Simulation summary

AlCpCl adsorbed on Al/Co-terminated CoAl(110) was studied in rev-vdW-DF2, where its adsorbate Al–Cl bond length equals 2.14 angstrom.
adsorbed AlH(CH3)Cl on Al/Sc-terminated Al3Sc(111) was studied in rev-vdW-DF2 (remark: some starts fell apart, so it may be short-lived), where its adsorbate Al–Cl bond length equals 2.26 angstrom and its adsorbate Al–H bond length equals 1.74 angstrom.
Within rev-vdW-DF2, Al(EtCp)Cl adsorbed on Al/Ir-terminated IrAl(110) is found to have an adsorbate Al–Cl bond length of 2.14 angstrom.
Al(CH3CH(CH2)CH3)2Cl/Al3Ta(110) (Al-terminated) was studied in rev-vdW-DF2 (remark: a pose with a barely broken bond is lower; some starts fell apart, so it may be short-lived), where its adsorbate Al–Cl bond length equals 2.40 angstrom.